First-principles data

crystal & space group & case & method & formation enthalpy [eV] \\
\hline
GaCu₂Y₂ & C2/m & neutral Ga-on-Y antisite defect, 35-atom supercell, referenced to the pure elements & PBEsol & 0.44 \\
GaIn₇P₇Sb & Cm & neutral interstitial In, 32-atom supercell, referenced to the pure elements & r²SCAN & 3.31 \\